Simulation summary

[LDA] Fe2Si in P-3m1, under biaxial strain of -1% in the (0001) plane: energy relative to the unstrained cell = 3.764 meV/atom, mean in-plane stress, positive in tension = -5.941 GPa